Calculated properties

1. Ta2N (P-31m), Sb-on-Ta substitution: r2SCAN Bader charge of Sb -0.21 e, magnetic moment of Sb 0 μB, relaxation volume 5.8 Å³, shortest Sb-N distance 2.34 Å, shortest Sb-Ta distance 2.85 Å
2. amorphous oxide with a metal composition of In:Ga:Zn = 1:4:1, O atom (bonded to 3 Ga; 3.10 Å from the defect) (the higher in coupling of 2 such) at interstitial H (charge -1; as H on metal; nearest metals Ga at 1.7 Å, Ga at 1.8 Å, Ga at 2.6 Å, Zn at 2.7 Å and In at 3.1 Å): HSE06 on r2SCAN geometries (remark: such values missed their lab check; a learned potential made the glass; usually not the lowest form at this charge) quadrupole coupling C_Q of ¹⁷O 6.36 MHz
3. H3PO4-mediated Si–O bond scission in the SiO2 model cluster Si(OSiH3)2(OCH3)-OSiH3 in water, 3 extra explicit H2O, [etchant] = 1 M, associative pathway: ωB97M-V/SMD//B3LYP-D4 (remark: this method missed its lab check) electronic energy of the reactant complex relative to the separated reactants -46.8 kJ/mol, electronic energy of the first transition state relative to the separated reactants (Si-O forms) -23.2 kJ/mol, electronic energy of the first intermediate relative to the separated reactants (adduct) -26.8 kJ/mol, electronic energy of the second transition state relative to the separated reactants (H transfer) 6.2 kJ/mol, electronic energy of the second intermediate relative to the separated reactants (adduct) -4.6 kJ/mol, electronic energy of the third intermediate relative to the separated reactants (adduct) -8.5 kJ/mol
4. tetragonal (P42/nmc) HfO2 with Mg on 3.12% of the cation sites, compensating vacancies on 1.56% of the O sites and uncompensated vacancies on 1.56% of the O sites, stress-free, one quasi-random Hf31MgO62 cell: LDA (remark: the same calculation in r2SCAN+rVV10 missed its lab check; the cell is held, and may deform if free; linear only in small fields; functionals disagree widely; the atoms moved further after the cell was relaxed, which leaves some stress) mean static permittivity (at fixed strain) 54.1, lowest principal static permittivity (at fixed strain) 20.1, middle principal static permittivity (at fixed strain) 67.8, highest principal static permittivity (at fixed strain) 74.5
5. bixbyite In2O3 (Ia-3), Tc on In's site, charge +2, spin 1, on the In site with 6 O at a mean 2.19 Å, about C2 symmetry, nucleus: O with 1 Tc at 1.92 Å and 3 In at 2.31 to 2.36 Å, 1.92 Å from the atom with the most spin, mean of 2 alike: DD-PBE0 on HSE06 geometries isotropic ¹⁷O hyperfine coupling a -3.94 MHz, axial ¹⁷O hyperfine coupling b (A∥ = a + 2b) 4.06 MHz, quadrupole coupling eQVzz/h of ¹⁷O 3.20 MHz, net spin on the atom (in its Voronoi cell) 0.090 electrons
6. NiSi (Pnma), one I atom captured by the Si monovacancy, I coordination: 6 Ni + 3 Si, vacancy E_f included, I ref.: HI with H2 evolved, Si ref.: pure element: RPBE on rescaled r2SCAN geometries (remark: not checked against measurements) solution energy (without zero-point energy) 4.17 eV, solution energy (with zero-point energy from r2SCAN) 4.19 eV
7. pristine W(110), one impact of a neutral 35 eV Ar atom, arriving at 90° to the surface plane, directed at a point 0.1 Å from the center of the broadest gap among the uppermost atoms, line of approach 1.57 and 1.73 Å from two top tungsten atoms, target at 0 K, depths beneath the host's outermost atom, negative toward the vacuum: r2SCAN molecular dynamics (remark: one trajectory, not a mean) kinetic energy of the slab (at 37.9 fs) 7.82 eV, kinetic energy of the slab (at 78.5 fs) 13.70 eV, kinetic energy of the slab (at 104.1 fs) 11.75 eV, kinetic energy of the slab (at 127.6 fs) 8.36 eV, kinetic energy of the slab (at 151 fs) 5.39 eV, kinetic energy of the slab (at 193.1 fs) 10.49 eV
8. ZrN (Fm-3m), Y on Zr's site: PBEsol on r2SCAN geometries (remark: not checked against measurements) solution energy (against bulk Y and bulk Zr) 0.23 eV
9. amorphous In-Zn-O with In:Zn = 1:1, Zn atom (bonded to 4 O; 3.69 Å from the defect) at an O vacancy (charge 0; the missing O was bonded to 1 In and 2 Zn; nearest metals In at 1.2 Å, Zn at 1.8 Å, Zn at 1.8 Å, In at 3.4 Å and Zn at 3.5 Å): HSE06 on r2SCAN geometries (remark: such values missed their lab check; a learned potential made the glass) quadrupole coupling C_Q of ⁶⁷Zn 17.7 MHz
10. GaN(10-10) slab with a single H adsorbed on every top-layer N and a single NH2 on every top-layer Ga, band of the symmetric N-H stretch of weakly hydrogen-bonded NH2 bonded to Ga (4 modes per cell) at the reacting site before the step N-H* + HfCl4 → N-HfCl3* + HCl, supercell cross-section 1.0 nm²: r2SCAN+rVV10 (remark: not checked against measurements) infrared intensity (per cell, field normal to the surface) 0.1 km/mol
11. AlN (P63mc), Al-site Cr at a c-type TSD, pure screw, b = [0001] along its own line, minimum-energy core found, single defect in a cell 10.0 Å long along the line: HSE06 on r2SCAN geometries (remark: the same calculation in r2SCAN missed its lab check in Si) binding energy to the dislocation (positive if they attract, Fermi level at mid-gap, charge -1 at the core and 0 in the bulk) 2.08 eV, binding energy to the dislocation (positive if they attract, charge +1) 1.03 eV, binding energy to the dislocation (positive if they attract, charge 0) 2.00 eV, binding energy to the dislocation (positive if they attract, charge -1) 2.86 eV, binding energy to the dislocation (positive if they attract, charge -2) 4.14 eV
12. cubic BN (F-43m) with a 3.12% Mg fraction on the B sublattice (2.7×10²¹ cm⁻³), neutral dopants arranged periodically, fixed undoped r2SCAN cell, without spin-orbit interaction: HSE06 on r2SCAN geometries (remark: not checked against measurements; unreliable, as the coarse k-mesh may polarize the carriers falsely; its carriers are neither clearly free nor bound) spin splitting of the conduction band edge (minority minus majority) 0.006 eV
13. orthorhombic antipolar ZrO2 (space group No. 61, Pbca) containing aluminum on 12.5% and molybdenum on 6.25% of its cation sites, 0 GPa, Zr26Al4Mo2O64 quasirandom supercell, single configuration: r2SCAN (remark: not checked against measurements; the monoclinic phase is strongly distorted) energy relative to the monoclinic phase 102.8 meV per formula unit
14. HfZrO4 (Pc), Ga on Hf's site next to Y on Zr's site, polar orthorhombic phase, Hf and Zr in alternate (001) planes, charge 0, atom: Y with 8 O at 2.17 to 3.00 Å, part of the defect: r2SCAN Bader charge of Y (ground state) 2.26 e
15. 4H-SiC (P63mc), O on C's site next to S on C's site, 4H polytype, charge +1, spin 1/2, on the hexagonal site of C and the hexagonal site of C, about C1 symmetry, nucleus: Si with 3 C at 1.83 to 1.85 Å and 1 S at 2.18 Å, 3.05 Å from the atom with the most spin: DD-PBE0 on HSE06 geometries (remark: probably depends on the cell's size; sensitive to the k-mesh) net spin on the atom (in its Voronoi cell) 0.061 electrons
16. aqueous conversion of [WCl(OH)3(H2O)2] (distorted octahedral, triplet) to [WOCl(OH)(H2O)3] (octahedral, singlet), liquid water as the balancing species: LC-ωPBE-D3(BJ)/SMD//B3LYP-D4 with no outer waters (remark: not checked against measurements) standard Gibbs energy change at 25 °C 64.8 kJ/mol